Computed values

LDA+U gives CoGaB₂O₆ [R3̄] (spin-restricted) (remark: doubtful: it includes the strain energy of another functional's geometry) a relative energy (reference: run with ferromagnetic initial moments) of -888.3 meV per Co atom.
N12-SX predicts that Cu₃AuS₂ [R32] (under uniaxial strain of +3% in the [0001] direction) has a computed VBM–CBM gap of 2.01 eV.
MACE-MPA-0 (machine-learned potential) predicts that KRuS₃ [R3̄m] has an average volume per atom of 24.0 Å³ per atom.
GGA-PBEsol predicts that PdPt₂Sb₂ [R3̄m] (under uniaxial strain of -2% in the [112̄0] direction) has an average volume per atom of 19.4 Å³ per atom.
SCAN+rVV10 predicts that HfNbPtS₆ [P3m1] (under uniaxial strain of -1% in the [112̄0] direction) has a density of states within about 0.2 eV of the Fermi energy of 0.259 states/eV per atom.
HSE06+D3(BJ) gives C₈H₇BrO₂ [P1̄] (under biaxial strain of +2% in the (001) plane, other dimensions fixed) a computed minimum vertical band gap of 3.474 eV.
HSE gives Ba₃Zn₂Pb₂Si₂ [Cm] a density of states within about 0.2 eV of the Fermi energy of 0.158 states/eV per atom.
LDA gives Ta₂FeZn [P4/mmm] a Debye temperature from elastic constants of 347.6 K.
GGA-PBEsol predicts that H₈NC₃Cl [P2₁/c] (under uniaxial strain of +2.4% in the [010] direction) (remark: without LO-TO splitting) has a highest-frequency Γ mode without LO–TO splitting of 3001 cm^-1.
PET-OMAD-S (machine-learned potential) gives CaLiGa₃ [I4̄m2] (under uniaxial strain of -3% in the [100] direction) an average volume per atom of 18.7 Å³ per atom.
LDA gives RbAg₂AuS₂ [C2/c] an electron effective mass of 0.39 m_0.
PET-OMat-S (machine-learned potential) predicts that Pd₂Ge₃Si [Aem2] has a lowest zone-centre optic mode frequency (negative when imaginary) of 42.65 cm^-1.
r²SCAN predicts that PdAu₃Ga₆ [P3m1] (under 8 GPa pressure) has an average volume per atom of 17.1 Å³ per atom.
rVV10 predicts that CsOsF₆ (cesium hexafluoroosmate(V)) [R3̄m] (under uniaxial strain of +1% in the [11̄00] direction) has a maximum spin magnetic moment on a single atom of 2.191 μB.
PBE0 predicts that CuGeF₄ [C2/c] (lattice fixed to that of MnGeF₄) has a maximum spin magnetic moment on a single atom of 0.824 μB.
MACE-MPA-0 (machine-learned potential) predicts that NiPdSi₂ [P4mm] has an elastic stiffness c44 of 69.47 GPa and a Poisson's ratio νH in the Hill approximation of 0.341.
LDA predicts that CO₂ (carbon dioxide) [C2/c] (under 3 GPa pressure) has a harmonic mean of the directional hole effective masses of 2.369 m_0.
MACE-MPA-0 (machine-learned potential) predicts that Na4Li4HfTiO8 [P-1] has a ΔEf of -2.38 eV/atom.
BEEF-vdW gives Rh₃NiGa₂ [P3̄m1] (under uniaxial strain of -2% in the [11̄00] direction) a total magnetic moment per atom of 0.23 μ_B/atom.
HSE predicts that Al₃GaBP₅ [Cm] has an average volume per atom of 18.4 Å³ per atom.
r²SCAN predicts that TiTe5 [Cmmm] has a total magnetic moment per atom of 0.22 μ_B/atom.
r²SCAN gives SrCa₂Sn₄ [Immm] a bulk modulus B0 of 38 GPa.
optB86b-vdW predicts that PtZn₂Al [P6₃/mmc] has a density of states within about 0.2 eV of the Fermi energy of 0.219 states/eV per atom.
PET-OMat-S (machine-learned potential) gives Y₂Cu₂Te [P6̄m2] an average volume per atom of 23.3 Å³ per atom.